Simulation summary

| crystal | space group | case | method | net magnetic moment [μB/atom] |
|---|---|---|---|---|
| calcite-type CoCO₃ | - | +3% uniaxial deformation along [0001], cell otherwise fixed | PBE+U | 0.00 |
| Nb₂Co₂CuAg | Pmma | [100], [010] shear strain component = +1.5% | r2SCAN+rVV10 | 0.67 |
| VCuI₂F | P2/m | - | r²SCAN | 0.60 |
| FeNbS₄ | P6̄m2 | (0001) biaxial strain, ε = +4.5% | rev-vdW-DF2 | 0.27 |